DFT results

Calculations on substitutional Ba on the Si site (BaSi) in α-Si3N4 (substitutional on Wyckoff letter c (multiplicity 6), nitrogen coordination number 4, mean neighbour distance 1.74 Å) with r2SCAN (remark: this charge state isn't settled) yield a QTAIM charge of the Ba atom with the defect in the +1 charge state of 1.45 e.

With HSE06 (relaxed in HSE06), we obtain for interstitial H in amorphous In-Zn oxide (In:Zn = 2:1) (168-atom sample no. 1, Fermi level at the conduction band minimum, against ½H2) (remark: a learned potential made the glass; not checked against measurements; includes a lasting rearrangement of the glass) a lowest formation energy over all sites for a hydroxyl next to two trapped electrons at charge -1 of -0.30 eV.